First-principles data

Calculations on Fr2KIBr2 in C2/m with r2SCAN+D3(BJ) yield a Fr2KI3–Fr2KBr3 mixing energy (P-3m1 endmembers as reference) of 5.464 meV per atom.